Relaxed structures from a DFT study of the reaction O-H* + O-Ta(OEt)4* → (O)2Ta(OEt)3* + EtOH (later ligand exchange; following O-H* + Ta(OEt)5 → O-Ta(OEt)4* + EtOH; the grafted Ta is bonded to one O and one OH of the surface) on amorphous SiO2 with 4.1 OH per nm²

They can include metastable forms, forms that only their symmetry keeps from distorting, and reference structures, such as a clean host or a free molecule. Many lattices were held, and may come from another functional. Learned potentials proposed many of the starting structures, and made any amorphous part.

A slab (8 C, 31 H, 64 O, 29 Si and 1 Ta atoms), relaxed in r2SCAN+rVV10 with the first 34 atoms held:
133
Lattice="12.0481 0 0 -0.1842 12.0409 0 0 0 27.5" pbc="T T F"
H 6.495 8.504 6
H 1.397 2.37 6.221
H 5.891 4.253 6.189
H 11.44 11.547 6.235
O 0.269 11.591 6.618
O 0.771 2.226 6.933
O 8.161 3.645 7.092
H 10.633 4.226 7.212
Si 6.606 3.958 7.436
Si 6.571 8.685 7.449
Si 0.771 0.764 7.654
O 7.192 10.182 7.743
H 2.94 4.14 7.884
Si 9.444 3.98 8.027
O 5.941 2.668 8.148
O 7.549 7.546 8.092
O 5.076 8.57 8.086
O 2.237 0.405 8.21
O 6.488 5.182 8.481
O 9.145 0.083 8.704
O 11.695 0.874 8.784
O 9.067 5.368 8.81
O 3.884 10.753 8.875
O 9.703 2.679 8.951
Si 7.654 6.183 8.968
Si 7.948 10.878 9
Si 3.326 0.06 9.347
Si 10.2 1.178 9.301
Si 4.285 9.267 9.312
O 8.806 9.659 9.647
O 2.968 8.441 9.835
O 6.863 11.426 10.101
O 5.329 9.28 10.562
O 2.308 11.819 10.685
Si 3.01 4.29 9.336
O 2.973 5.885 9.484
O 4.476 1.168 9.667
Si 5.374 2.521 9.686
O 4.393 3.759 9.988
O 1.816 3.555 10.158
O 7.298 6.439 10.518
Si 2.838 7.024 10.593
O 10.333 1.068 10.902
O 6.512 2.636 10.875
Si 9.231 9.479 11.198
O 1.408 6.798 11.33
O 10.741 9.948 11.431
O 11.737 3.233 11.563
O 4.141 7.028 11.577
Si 1.305 3.287 11.677
O 9.018 7.967 11.692
Si 7.117 11.473 11.707
O 9.058 3.163 11.776
Si 10.458 2.324 11.927
Si 7.656 7.122 11.922
Si 4.958 8.405 11.911
O 7.932 0.855 12.083
Si 7.626 2.433 12.057
O 8.228 10.379 12.09
Si 2.021 0.266 12.15
O 1.963 1.899 12.241
O 0.346 11.758 12.364
O 6.418 8.027 12.475
O 1.694 4.553 12.642
O 5.877 11.265 12.728
Si 1.169 6.098 12.788
Si 11.481 10.498 12.758
O 3.961 9.242 12.862
O 7.953 6.064 13.094
O 0.306 9.253 13.291
O 2.772 11.607 13.279
O 10.71 1.758 13.41
O 11.708 6.108 13.396
O 7.301 2.766 13.633
O 1.976 7.117 13.778
O 10.381 11.094 13.806
Si 3.363 10.257 13.975
H 5.34 4.6 14.33
Si 10.396 0.55 14.442
H 3.624 4.18 14.387
Si 1.171 8.414 14.387
Si 5.965 11.258 14.378
H 7.757 4.338 14.745
Si 8.175 6.499 14.653
H 8.053 10.52 14.674
O 9.675 7.062 14.845
O 6.297 0.717 14.926
O 8.849 0.776 14.862
Si 11.199 6.516 14.919
O 2.28 9.473 14.901
O 7.149 10.253 14.887
O 4.579 10.675 14.943
Si 7.538 1.76 14.959
C 4.449 4.607 14.964
H 7.12 8.473 15.093
H 4.203 5.645 15.201
O 7.095 7.51 15.249
O 7.961 5.045 15.387
O 0.101 7.768 15.418
O 11.459 0.534 15.658
O 11.315 5.241 15.878
H 4.921 2.757 15.979
H 11.617 1.342 16.154
C 4.669 3.798 16.229
O 7.585 2.644 16.256
H 10.515 2.71 16.44
H 10.603 4.995 16.522
H 3.748 3.779 16.826
O 5.692 4.343 17.025
H 5.449 7.349 17.225
C 10.252 2.881 17.496
O 9.523 4.09 17.538
Ta 7.544 4.272 17.473
H 7.806 8.066 17.688
H 9.623 2.04 17.816
H 5.833 1.323 17.944
H 0.096 3.787 18.007
O 7.661 6.058 18.022
C 5.781 7.561 18.243
H 0.016 2.039 18.323
C 11.498 2.977 18.352
C 7.278 7.375 18.355
H 5.516 8.593 18.49
H 5.255 6.892 18.928
C 6.054 1.234 19.01
H 6.976 0.658 19.123
O 7.285 3.316 19.075
H 11.222 3.169 19.391
H 7.623 7.565 19.379
H 5.24 0.683 19.489
H 5.282 3.189 19.508
C 6.2 2.601 19.644
H 6.393 2.515 20.719

A slab (8 C, 31 H, 64 O, 29 Si and 1 Ta atoms), relaxed in r2SCAN+rVV10 with the first 34 atoms held:
133
Lattice="12.0481 0 0 -0.1842 12.0409 0 0 0 27.5" pbc="T T F"
H 6.495 8.504 6
H 1.397 2.37 6.221
H 5.891 4.253 6.189
H 11.44 11.547 6.235
O 0.269 11.591 6.618
O 0.771 2.226 6.933
O 8.161 3.645 7.092
H 10.633 4.226 7.212
Si 6.606 3.958 7.436
Si 6.571 8.685 7.449
Si 0.771 0.764 7.654
O 7.192 10.182 7.743
H 2.94 4.14 7.884
Si 9.444 3.98 8.027
O 5.941 2.668 8.148
O 7.549 7.546 8.092
O 5.076 8.57 8.086
O 2.237 0.405 8.21
O 6.488 5.182 8.481
O 9.145 0.083 8.704
O 11.695 0.874 8.784
O 9.067 5.368 8.81
O 3.884 10.753 8.875
O 9.703 2.679 8.951
Si 7.654 6.183 8.968
Si 7.948 10.878 9
Si 3.326 0.06 9.347
Si 10.2 1.178 9.301
Si 4.285 9.267 9.312
O 8.806 9.659 9.647
O 2.968 8.441 9.835
O 6.863 11.426 10.101
O 5.329 9.28 10.562
O 2.308 11.819 10.685
Si 3.009 4.291 9.337
O 2.975 5.886 9.483
O 4.478 1.167 9.667
Si 5.376 2.521 9.688
O 4.392 3.757 9.987
O 1.813 3.564 10.162
O 7.297 6.445 10.516
Si 2.84 7.024 10.594
O 10.332 1.066 10.902
O 6.513 2.639 10.883
Si 9.232 9.479 11.196
O 1.413 6.797 11.335
O 10.745 9.95 11.411
O 11.736 3.228 11.571
O 4.146 7.027 11.576
Si 1.305 3.291 11.682
O 9.019 7.969 11.694
Si 7.117 11.471 11.707
O 9.061 3.156 11.791
Si 10.46 2.315 11.935
Si 7.656 7.123 11.923
Si 4.959 8.406 11.912
Si 2.023 0.274 12.147
O 7.929 0.853 12.083
Si 7.626 2.431 12.068
O 8.236 10.383 12.091
O 1.969 1.904 12.236
O 0.345 11.769 12.355
O 6.42 8.031 12.477
O 1.689 4.556 12.649
Si 11.495 10.494 12.731
O 5.878 11.255 12.726
Si 1.17 6.1 12.794
O 3.955 9.242 12.858
O 7.953 6.057 13.085
O 0.344 9.258 13.242
O 2.772 11.612 13.276
O 10.721 1.736 13.413
O 11.708 6.129 13.399
O 7.308 2.754 13.65
O 1.981 7.115 13.788
O 10.401 11.063 13.807
Si 3.365 10.262 13.969
Si 10.397 0.529 14.435
H 5.312 4.64 14.39
Si 1.179 8.424 14.365
Si 5.969 11.244 14.378
H 3.577 4.33 14.548
H 8.042 10.448 14.599
H 7.792 4.3 14.713
Si 8.181 6.47 14.65
O 8.849 0.742 14.843
O 9.667 7.075 14.834
O 6.304 0.701 14.927
Si 11.198 6.548 14.921
O 2.274 9.489 14.897
O 7.144 10.222 14.874
O 4.579 10.669 14.942
Si 7.548 1.738 14.973
C 4.46 4.704 15.075
H 7.091 8.415 15.102
H 4.297 5.756 15.321
O 7.078 7.452 15.258
O 8.027 4.998 15.357
O 0.082 7.826 15.395
O 11.445 0.64 15.664
O 11.353 5.31 15.911
H 4.898 2.832 16.067
H 11.507 11.869 16.113
O 7.614 2.605 16.279
H 10.743 2.77 16.339
C 4.702 3.883 16.327
H 10.638 5 16.527
H 3.812 3.902 16.969
O 5.787 4.375 17.071
C 10.409 2.864 17.376
H 5.548 7.327 17.384
O 9.613 4.036 17.482
Ta 7.642 4.258 17.465
H 9.804 1.978 17.608
H 7.914 8.087 17.663
O 7.866 6.065 17.932
H 0.17 3.831 18.036
H 0.192 2.065 18.17
C 11.616 2.955 18.287
C 7.47 7.355 18.347
C 5.965 7.496 18.378
H 5.693 8.504 18.707
O 7.446 3.422 19.14
H 5.521 6.773 19.066
H 11.313 3.034 19.335
H 7.9 7.522 19.343
H 9.123 2.58 19.97
H 9.323 5.059 20.198
C 8.26 3.187 20.273
C 8.72 4.484 20.905
H 7.671 2.594 20.982
H 7.861 5.088 21.206
H 9.326 4.279 21.792

A slab (8 C, 31 H, 64 O, 29 Si and 1 Ta atoms), relaxed in r2SCAN+rVV10 with the first 34 atoms held:
133
Lattice="12.0481 0 0 -0.1842 12.0409 0 0 0 27.5" pbc="T T F"
H 6.495 8.504 6
H 1.397 2.37 6.221
H 5.891 4.253 6.189
H 11.44 11.547 6.235
O 0.269 11.591 6.618
O 0.771 2.226 6.933
O 8.161 3.645 7.092
H 10.633 4.226 7.212
Si 6.606 3.958 7.436
Si 6.571 8.685 7.449
Si 0.771 0.764 7.654
O 7.192 10.182 7.743
H 2.94 4.14 7.884
Si 9.444 3.98 8.027
O 5.941 2.668 8.148
O 7.549 7.546 8.092
O 5.076 8.57 8.086
O 2.237 0.405 8.21
O 6.488 5.182 8.481
O 9.145 0.083 8.704
O 11.695 0.874 8.784
O 9.067 5.368 8.81
O 3.884 10.753 8.875
O 9.703 2.679 8.951
Si 7.654 6.183 8.968
Si 7.948 10.878 9
Si 3.326 0.06 9.347
Si 10.2 1.178 9.301
Si 4.285 9.267 9.312
O 8.806 9.659 9.647
O 2.968 8.441 9.835
O 6.863 11.426 10.101
O 5.329 9.28 10.562
O 2.308 11.819 10.685
Si 3.006 4.288 9.333
O 2.976 5.884 9.473
O 4.477 1.167 9.667
Si 5.372 2.522 9.685
O 4.388 3.758 9.987
O 1.81 3.556 10.154
O 7.3 6.447 10.517
Si 2.842 7.02 10.584
O 10.324 1.071 10.903
O 6.507 2.645 10.878
Si 9.227 9.486 11.202
O 1.41 6.794 11.314
O 10.731 9.97 11.446
O 11.735 3.23 11.565
O 4.147 7.019 11.566
Si 1.305 3.285 11.675
O 9.015 7.976 11.699
Si 7.107 11.471 11.707
O 9.049 3.163 11.787
Si 10.452 2.326 11.928
Si 7.655 7.125 11.925
Si 4.955 8.4 11.908
Si 2.022 0.267 12.15
O 7.909 0.857 12.085
Si 7.615 2.435 12.063
O 8.23 10.39 12.096
O 1.967 1.899 12.235
O 0.345 11.765 12.368
O 6.414 8.025 12.482
O 1.699 4.552 12.634
O 5.865 11.241 12.717
Si 1.17 6.095 12.771
O 3.943 9.23 12.85
Si 11.483 10.507 12.77
O 7.958 6.059 13.087
O 0.301 9.252 13.287
O 2.768 11.6 13.278
O 10.701 1.759 13.41
O 11.707 6.119 13.365
O 7.285 2.761 13.644
O 1.978 7.113 13.762
O 10.415 11.104 13.858
Si 3.352 10.243 13.967
H 5.347 4.65 14.382
Si 1.166 8.4 14.375
Si 5.95 11.228 14.368
Si 10.367 0.578 14.452
H 3.594 4.566 14.59
H 8.031 10.465 14.6
H 7.777 4.278 14.666
Si 8.197 6.447 14.656
O 8.802 0.737 14.819
O 6.255 0.695 14.902
Si 11.227 6.475 14.913
O 9.694 7.004 14.862
O 2.265 9.468 14.897
O 7.136 10.227 14.876
O 4.569 10.642 14.939
Si 7.501 1.725 14.954
C 4.529 4.849 15.081
H 7.114 8.391 15.145
O 8.03 4.954 15.328
H 4.506 5.922 15.287
O 7.112 7.429 15.291
O 0.102 7.754 15.409
O 11.363 0.802 15.705
O 11.421 5.21 15.857
H 4.782 2.983 16.149
O 7.546 2.564 16.282
H 11.422 0.121 16.378
C 4.696 4.058 16.365
H 10.694 4.781 16.403
H 3.821 4.2 17.01
O 5.837 4.467 17.083
H 11.319 2.762 17.339
O 9.674 3.98 17.345
Ta 7.687 4.23 17.416
H 8.869 7.861 17.718
O 8.023 6.018 17.93
H 10.012 6.514 17.933
H 9.865 2.047 18.048
C 10.455 2.971 17.978
C 9.048 6.926 18.264
H 6.428 1.604 18.753
O 7.533 3.312 19.052
H 11.489 4.345 19.274
C 10.902 3.426 19.353
C 6.645 2.325 19.552
H 11.526 2.661 19.826
H 5.703 2.818 19.824
C 9.067 7.166 19.759
H 10.037 3.613 19.994
H 9.852 7.882 20.016
H 8.108 7.563 20.097
H 9.263 6.232 20.29
H 8.187 1.13 20.463
C 7.261 1.635 20.748
H 6.571 0.89 21.151
H 7.489 2.358 21.534

A slab (8 C, 31 H, 64 O, 29 Si and 1 Ta atoms), relaxed in r2SCAN+rVV10 with the first 34 atoms held:
133
Lattice="12.0481 0 0 -0.1842 12.0409 0 0 0 27.5" pbc="T T F"
H 6.495 8.504 6
H 1.397 2.37 6.221
H 5.891 4.253 6.189
H 11.44 11.547 6.236
O 0.269 11.59 6.618
O 0.771 2.226 6.933
O 8.161 3.645 7.092
H 10.634 4.226 7.212
Si 6.606 3.958 7.436
Si 6.571 8.685 7.449
Si 0.771 0.764 7.654
O 7.192 10.182 7.744
H 2.94 4.14 7.884
Si 9.444 3.98 8.027
O 5.941 2.668 8.148
O 7.549 7.546 8.092
O 5.076 8.57 8.086
O 2.237 0.405 8.21
O 6.488 5.182 8.481
O 9.145 0.083 8.704
O 11.695 0.874 8.784
O 9.067 5.368 8.81
O 3.884 10.753 8.875
O 9.703 2.679 8.951
Si 7.654 6.183 8.968
Si 7.948 10.878 9
Si 3.326 0.06 9.346
Si 10.2 1.178 9.301
Si 4.285 9.267 9.312
O 8.806 9.659 9.647
O 2.968 8.441 9.835
O 6.863 11.426 10.101
O 5.329 9.28 10.562
O 2.308 11.819 10.685
Si 3.001 4.289 9.333
O 2.976 5.884 9.47
O 4.476 1.167 9.667
Si 5.367 2.524 9.682
O 4.381 3.756 9.987
O 1.804 3.559 10.154
O 7.304 6.444 10.52
Si 2.842 7.02 10.582
O 10.323 1.071 10.903
O 6.506 2.655 10.866
Si 9.226 9.489 11.205
O 1.41 6.793 11.311
O 10.729 9.972 11.456
O 11.734 3.226 11.574
O 4.145 7.019 11.566
Si 1.304 3.285 11.676
O 9.012 7.979 11.704
Si 7.106 11.473 11.708
O 9.049 3.166 11.786
Si 10.449 2.324 11.932
Si 7.654 7.125 11.929
Si 4.953 8.4 11.908
Si 7.611 2.442 12.049
Si 2.022 0.267 12.149
O 7.903 0.864 12.074
O 8.229 10.394 12.097
O 1.97 1.9 12.237
O 0.346 11.767 12.364
O 6.411 8.024 12.483
O 1.7 4.551 12.636
O 5.867 11.245 12.723
Si 1.169 6.095 12.767
O 3.943 9.231 12.849
Si 11.485 10.511 12.778
O 7.953 6.065 13.099
O 0.302 9.252 13.29
O 2.765 11.598 13.279
O 10.687 1.758 13.416
O 11.703 6.117 13.356
O 7.262 2.771 13.625
O 1.975 7.111 13.761
O 10.434 11.114 13.871
Si 3.347 10.24 13.968
Si 1.164 8.399 14.378
Si 5.94 11.237 14.374
Si 10.348 0.573 14.464
H 5.294 4.614 14.495
H 7.757 4.291 14.688
H 3.546 4.492 14.723
Si 8.188 6.455 14.668
H 8.028 10.531 14.709
O 8.77 0.732 14.782
O 6.229 0.71 14.902
Si 7.483 1.731 14.926
Si 11.23 6.469 14.905
O 9.694 6.986 14.876
O 2.268 9.459 14.899
O 7.125 10.246 14.9
O 4.562 10.643 14.94
H 7.122 8.413 15.149
C 4.482 4.783 15.207
O 7.118 7.451 15.305
O 7.992 4.969 15.354
H 4.44 5.851 15.436
O 0.103 7.741 15.41
O 11.277 0.678 15.778
O 11.43 5.189 15.837
O 7.565 2.573 16.25
H 4.785 2.901 16.234
H 11.211 1.47 16.321
H 10.695 4.789 16.388
C 4.682 3.97 16.472
H 3.815 4.085 17.135
O 5.829 4.388 17.178
O 9.694 3.963 17.344
H 11.458 2.934 17.439
Ta 7.692 4.19 17.437
H 8.778 7.847 17.685
H 9.967 6.548 17.939
C 10.53 3.049 18.026
O 7.998 5.981 17.952
H 10.033 2.07 18.098
H 6.135 1.164 18.165
C 8.988 6.936 18.259
O 7.588 3.271 19.076
H 7.444 0.601 19.218
C 6.483 1.121 19.2
H 11.4 4.524 19.33
C 10.899 3.555 19.408
H 5.66 3.048 19.735
C 8.998 7.223 19.746
H 5.764 0.54 19.785
C 6.618 2.513 19.781
H 11.573 2.854 19.907
H 9.999 3.67 20.016
H 9.765 7.967 19.98
H 8.028 7.608 20.069
H 9.216 6.312 20.309
H 6.934 2.47 20.829

A slab (8 C, 31 H, 64 O, 29 Si and 1 Ta atoms), relaxed in r2SCAN+rVV10 with the first 34 atoms held:
133
Lattice="12.0481 0 0 -0.1842 12.0409 0 0 0 27.5" pbc="T T F"
H 6.495 8.504 6
H 1.397 2.37 6.221
H 5.891 4.253 6.189
H 11.44 11.547 6.236
O 0.269 11.59 6.618
O 0.771 2.226 6.933
O 8.161 3.645 7.092
H 10.634 4.226 7.212
Si 6.606 3.958 7.436
Si 6.571 8.685 7.449
Si 0.771 0.764 7.654
O 7.192 10.182 7.744
H 2.94 4.14 7.884
Si 9.444 3.98 8.027
O 5.941 2.668 8.148
O 7.549 7.546 8.092
O 5.076 8.57 8.086
O 2.237 0.405 8.21
O 6.488 5.182 8.481
O 9.145 0.083 8.704
O 11.695 0.874 8.784
O 9.067 5.368 8.81
O 3.884 10.753 8.875
O 9.703 2.679 8.951
Si 7.654 6.183 8.968
Si 7.948 10.878 9
Si 3.326 0.06 9.346
Si 10.2 1.178 9.301
Si 4.285 9.267 9.312
O 8.806 9.659 9.647
O 2.968 8.441 9.835
O 6.863 11.426 10.101
O 5.329 9.28 10.562
O 2.308 11.819 10.685
Si 2.997 4.29 9.331
O 2.981 5.886 9.46
O 4.476 1.166 9.666
Si 5.363 2.526 9.678
O 4.375 3.755 9.987
O 1.797 3.566 10.152
O 7.306 6.444 10.522
Si 2.845 7.017 10.575
O 10.318 1.074 10.904
O 6.504 2.662 10.855
Si 9.223 9.495 11.209
O 1.41 6.79 11.297
O 10.718 9.992 11.478
O 11.731 3.227 11.575
O 4.148 7.014 11.56
Si 1.302 3.288 11.676
O 9.008 7.984 11.708
Si 7.1 11.472 11.707
O 9.04 3.169 11.783
Si 10.442 2.329 11.931
Si 7.654 7.123 11.933
Si 4.951 8.397 11.906
Si 7.601 2.448 12.042
Si 2.024 0.27 12.15
O 7.882 0.868 12.074
O 8.227 10.4 12.102
O 1.972 1.904 12.232
O 0.346 11.776 12.372
O 6.406 8.016 12.49
O 1.698 4.556 12.634
O 5.86 11.219 12.714
Si 1.169 6.101 12.756
O 3.932 9.225 12.841
Si 11.476 10.532 12.8
O 7.959 6.058 13.099
O 11.703 6.135 13.338
O 0.284 9.264 13.308
O 2.769 11.6 13.279
O 10.671 1.773 13.419
O 7.233 2.781 13.612
O 1.975 7.123 13.744
O 10.443 11.147 13.908
Si 3.342 10.235 13.963
Si 1.161 8.403 14.376
Si 5.933 11.213 14.364
Si 10.319 0.607 14.483
H 5.367 4.921 14.532
H 7.8 4.269 14.701
Si 8.227 6.429 14.665
H 8.023 10.512 14.694
O 8.73 0.744 14.763
H 3.628 4.765 14.801
O 6.19 0.695 14.868
Si 7.431 1.725 14.9
Si 11.246 6.469 14.898
O 9.715 7.003 14.864
O 2.263 9.463 14.899
O 7.122 10.233 14.902
O 4.562 10.613 14.938
H 7.126 8.356 15.168
C 4.574 5.042 15.276
O 7.137 7.395 15.326
O 8.108 4.934 15.351
O 0.119 7.734 15.416
H 4.528 6.096 15.559
O 11.193 0.776 15.827
O 11.461 5.188 15.814
O 7.465 2.559 16.231
H 4.903 3.109 16.183
H 11.07 1.597 16.317
H 10.727 4.681 16.277
C 4.816 4.163 16.488
O 9.796 3.745 17.149
H 3.97 4.237 17.182
O 5.982 4.533 17.186
H 8.908 8.262 17.236
Ta 7.826 4.12 17.43
H 11.66 3.043 17.635
H 6.698 7.238 17.871
H 5.676 1.595 18.061
C 10.704 3.259 18.138
O 8.166 5.839 18.134
C 8.592 8.209 18.28
C 7.596 7.088 18.481
H 8.037 1.07 18.644
H 10.316 2.318 18.552
H 8.136 9.166 18.55
H 11.331 5.199 18.834
H 9.478 8.058 18.901
O 7.752 3.075 18.989
C 5.962 1.444 19.105
C 10.949 4.262 19.247
C 7.437 1.723 19.294
H 5.74 0.409 19.376
H 7.29 7.028 19.533
H 5.361 2.106 19.732
H 10.026 4.471 19.791
H 11.685 3.866 19.953
H 7.743 1.544 20.33

A slab (8 C, 31 H, 64 O, 29 Si and 1 Ta atoms), relaxed in r2SCAN+rVV10 with the first 34 atoms held:
133
Lattice="12.0481 0 0 -0.1842 12.0409 0 0 0 27.5" pbc="T T F"
H 6.495 8.504 6
H 1.397 2.37 6.221
H 5.891 4.253 6.189
H 11.44 11.547 6.236
O 0.269 11.59 6.618
O 0.771 2.226 6.933
O 8.161 3.645 7.092
H 10.634 4.226 7.212
Si 6.606 3.958 7.436
Si 6.571 8.685 7.449
Si 0.771 0.764 7.654
O 7.192 10.182 7.744
H 2.94 4.14 7.884
Si 9.444 3.98 8.027
O 5.941 2.668 8.148
O 7.549 7.546 8.092
O 5.076 8.57 8.086
O 2.237 0.405 8.21
O 6.488 5.182 8.481
O 9.145 0.083 8.704
O 11.695 0.874 8.784
O 9.067 5.368 8.81
O 3.884 10.753 8.875
O 9.703 2.679 8.951
Si 7.654 6.183 8.968
Si 7.948 10.878 9
Si 3.326 0.06 9.346
Si 10.2 1.178 9.301
Si 4.285 9.267 9.312
O 8.806 9.659 9.647
O 2.968 8.441 9.835
O 6.863 11.426 10.101
O 5.329 9.28 10.562
O 2.308 11.819 10.685
Si 3.013 4.292 9.33
O 2.997 5.889 9.46
O 4.471 1.167 9.664
Si 5.368 2.519 9.674
O 4.383 3.752 9.992
O 1.807 3.583 10.156
O 7.327 6.425 10.535
Si 2.85 7.02 10.573
O 6.523 2.635 10.826
O 10.348 1.083 10.902
Si 9.203 9.476 11.212
O 1.406 6.788 11.285
O 10.697 9.991 11.479
O 11.73 3.256 11.558
O 4.136 7.023 11.575
Si 1.296 3.296 11.668
O 9.013 7.965 11.714
Si 7.11 11.489 11.705
O 9.049 3.175 11.776
Si 10.449 2.345 11.921
Si 4.966 8.396 11.909
O 7.958 0.864 12.036
Si 7.611 2.439 12.022
Si 7.667 7.087 11.965
Si 2.02 0.276 12.144
O 8.193 10.371 12.103
O 1.963 1.911 12.229
O 0.343 11.78 12.369
O 6.415 8.005 12.481
O 1.682 4.561 12.648
Si 1.168 6.112 12.744
O 5.861 11.315 12.72
Si 11.451 10.552 12.79
O 3.967 9.242 12.854
O 7.949 6.056 13.161
O 11.703 6.127 13.347
O 0.261 9.29 13.324
O 2.769 11.613 13.272
O 10.721 1.799 13.411
O 7.166 2.763 13.545
H 4.019 4.661 13.58
O 1.963 7.143 13.733
O 10.403 11.182 13.875
H 5.733 4.877 13.958
Si 3.373 10.264 13.96
C 4.721 4.975 14.356
Si 1.172 8.438 14.364
Si 5.945 11.303 14.373
Si 10.312 0.644 14.465
H 4.533 6.025 14.594
H 8.04 10.556 14.611
Si 8.17 6.451 14.746
O 8.749 0.866 14.784
Si 11.19 6.571 14.847
O 9.687 7.088 14.819
O 6.211 0.764 14.923
Si 7.428 1.842 14.89
O 2.284 9.482 14.886
O 7.143 10.319 14.878
O 4.575 10.679 14.938
H 7.124 8.479 15.034
H 4.744 3.05 15.345
O 7.122 7.544 15.296
O 0.13 7.755 15.41
C 4.553 4.107 15.584
O 8.094 5.144 15.633
O 11.219 0.749 15.804
H 0.084 4.864 15.948
O 11.266 5.273 15.857
H 3.529 4.176 15.976
O 7.478 2.674 16.222
H 10.928 1.369 16.476
O 5.428 4.511 16.617
H 9.94 4.58 16.93
Ta 7.192 4.381 17.233
H 9.251 7.603 17.401
H 5.203 1.61 17.55
O 9.417 4.201 17.666
H 11.1 3.026 17.805
H 9.536 2.157 17.893
H 6.862 7.974 17.996
C 10.083 3.052 18.219
O 7.232 5.986 18.197
H 7.505 1.28 18.391
C 8.949 7.659 18.45
C 5.375 1.456 18.618
C 7.484 7.305 18.602
H 5.213 0.397 18.841
O 6.999 3.24 18.764
H 9.128 8.68 18.799
C 6.787 1.863 18.986
H 9.575 6.978 19.031
H 4.648 2.047 19.18
C 10.126 3.146 19.724
H 7.173 7.4 19.651
H 6.984 1.657 20.047
H 10.71 4.012 20.04
H 10.582 2.245 20.142
H 9.112 3.241 20.114

A slab (6 C, 25 H, 63 O, 29 Si and 1 Ta atoms), relaxed in r2SCAN+rVV10 with the first 34 atoms held:
124
Lattice="12.0481 0 0 -0.1842 12.0409 0 0 0 27.5" pbc="T T F"
H 6.495 8.504 6
H 1.397 2.37 6.221
H 5.891 4.253 6.189
H 11.44 11.547 6.236
O 0.269 11.59 6.618
O 0.771 2.226 6.933
O 8.161 3.645 7.092
H 10.634 4.226 7.212
Si 6.606 3.958 7.436
Si 6.571 8.685 7.449
Si 0.771 0.764 7.654
O 7.192 10.182 7.744
H 2.94 4.14 7.884
Si 9.444 3.98 8.027
O 5.941 2.668 8.148
O 7.549 7.546 8.092
O 5.076 8.57 8.086
O 2.237 0.405 8.21
O 6.488 5.182 8.481
O 9.145 0.083 8.704
O 11.695 0.874 8.784
O 9.067 5.368 8.81
O 3.884 10.753 8.875
O 9.703 2.679 8.951
Si 7.654 6.183 8.968
Si 7.948 10.878 9
Si 3.326 0.06 9.346
Si 10.2 1.178 9.301
Si 4.285 9.267 9.312
O 8.806 9.659 9.647
O 2.968 8.441 9.835
O 6.863 11.426 10.101
O 5.329 9.28 10.562
O 2.308 11.819 10.685
Si 3.017 4.293 9.33
O 2.992 5.889 9.465
O 4.469 1.168 9.662
Si 5.366 2.518 9.668
O 4.392 3.757 9.989
O 1.821 3.566 10.152
O 7.329 6.406 10.54
Si 2.842 7.021 10.577
O 6.533 2.621 10.804
O 10.356 1.093 10.902
Si 9.198 9.472 11.217
O 1.402 6.788 11.291
O 11.74 3.28 11.54
O 10.684 9.991 11.516
O 4.132 7.024 11.576
O 9.051 3.187 11.749
Si 1.308 3.304 11.668
O 9.005 7.957 11.708
Si 7.112 11.494 11.702
Si 10.459 2.37 11.902
Si 4.963 8.396 11.907
O 7.97 0.865 12.043
Si 7.621 2.441 11.996
Si 7.662 7.077 11.968
Si 2.013 0.271 12.147
O 8.178 10.362 12.104
O 1.95 1.907 12.234
O 0.342 11.765 12.391
O 6.411 7.998 12.473
O 1.714 4.566 12.637
O 5.855 11.335 12.71
Si 1.181 6.112 12.759
Si 11.428 10.559 12.834
O 3.978 9.25 12.858
O 7.941 6.067 13.193
O 2.777 11.617 13.273
O 10.726 1.842 13.396
O 11.724 6.119 13.369
O 0.217 9.298 13.401
O 7.153 2.788 13.506
O 1.981 7.164 13.722
O 10.365 11.225 13.892
Si 3.376 10.266 13.963
H 4.293 3.536 14.318
Si 1.173 8.428 14.393
Si 5.951 11.321 14.358
Si 10.331 0.704 14.471
H 8.064 10.594 14.563
Si 8.208 6.571 14.739
O 8.778 0.971 14.83
O 9.717 7.183 14.757
O 6.233 0.779 14.911
Si 7.42 1.887 14.861
Si 11.194 6.554 14.871
O 2.29 9.486 14.889
O 7.172 10.361 14.854
O 4.589 10.691 14.935
H 7.155 8.602 14.98
H 2.041 3.024 15.243
O 7.143 7.662 15.234
C 4.152 3.369 15.393
O 0.171 7.703 15.447
H 4.42 2.331 15.614
H 2.473 4.708 15.589
O 8.12 5.312 15.747
O 11.3 0.805 15.763
C 2.727 3.667 15.802
O 11.18 5.259 15.848
H 4.424 7.311 15.901
O 7.367 2.809 16.141
O 5.046 4.235 16.083
H 10.288 4.983 16.101
H 11.424 1.67 16.163
H 2.585 3.488 16.871
Ta 6.711 4.547 16.87
C 4.207 7.435 16.966
H 3.705 8.396 17.107
H 3.53 6.636 17.278
H 6.159 8.215 17.463
O 6.175 6.188 17.584
C 5.49 7.404 17.769
H 5.802 1.503 18.006
H 8.189 2.057 18.402
O 7.126 3.812 18.56
H 5.288 7.51 18.842
C 6.169 1.637 19.027
C 7.411 2.5 19.034
H 6.393 0.65 19.44
H 5.38 2.092 19.631
H 7.806 2.612 20.049
